Computed values

formula & space group & system & functional & remark & theoretical band-gap energy [eV] \\
\hline
KTlTeSe4 & Cm, #8 & +0.8% biaxial strain in the (001) plane & MN12-SX & - & 1.52 \\
CaLi2InS4 & I-42m & on the lattice of CaAg2InS4 & vdW-DF-cx & - & 0.00 \\
NaGaSe2 & I-42d, #122 & - & B1WC & - & 2.80 \\
TiRe2Mo & Fm-3m, #225 & - & WC & - & 0.00 \\
YScIn2N4 & C2/m & +2.4% biaxial strain in the (001) plane, other dimensions held & HSE06 & - & 2.48 \\
CaAg2SnSe4 & I-4 & - & GW (G0W0@r2SCAN) & - & 1.59 \\
MgAlSiN3 & P21, #4 & - & HSEsol & - & 5.60 \\
Ca3Bi2 & P-3m1 & - & HISS & doubtful: it relaxed to a cell whose proportions differ from the given one's by over 8% & 1.34 \\
AgAuS & P21/m, #11 & - & GW (G0W0@r2SCAN) & - & 1.22 \\
ZrNb2MoS8 & P3m1, #156 & - & r2SCAN+D3(BJ) & - & 0.00 \\
Sc2TiPtN & P4/mmm & - & PBEsol & - & 0.00 \\
Ca2YN2 & C2/m, #12 & - & HSE06 & - & 0.00 \\